We ran DFT (r2SCAN) on a neutral N vacancy defect (Vac$_\text{N}$) in tetragonal ZnFe$_2$MnN [P4/mmm] (30-atom cell) and found that its density of states within about 0.4 eV of the Fermi energy is 0.558 states/eV per atom, its spin polarisation in the vicinity of the Fermi level is -51.99 %, its total magnetic moment per cell is 49.43 Bohr magnetons and its largest on-site spin moment is 3.303 Bohr magnetons.
When hexagonal TiAlSiN [P6$_3$mc] is calculated with DFT (r2SCAN), the volume per atom is 12.0 Å^3/atom.
We ran rVV10 on PdZrMoSe6 [Cm] and found that its volume per atom is 22.9 Å^3/atom.
When As at the Bi position (As$_\text{Bi}$) in monoclinic BiPbO$_2$Cl [P2$_1$/m] (1 in 8) is calculated with mBEEF (remark: doubtful: it includes the strain energy of another functional's geometry), the energy of substitution is 0.31 eV.